calcium cadmium zinc selenide CaCd₂ZnSe₄ [R3m], pressure: 2 GPa by rev-vdW-DF2 → computed band-gap energy 0.73 eV
magnesium cadmium tin selenide MgCd₂Sn₂Se₅ [R3m] by optB86b-vdW (remark: doubtful: it includes the strain energy of another functional's geometry) → E_form -0.63 eV per atom
Zn5S2Te3 [R3m] by r2SCAN+D3(BJ) → E_form -0.65 eV per atom
TlInCd₂F₄Cl₂ [I4mm] by HSEsol (remark: doubtful: it includes the strain energy of another functional's geometry) → energy of mixing ΔE_mix (reference states: TlCdF₂Cl and InCdF₂Cl, both in space group P4mm) 1.172 meV/atom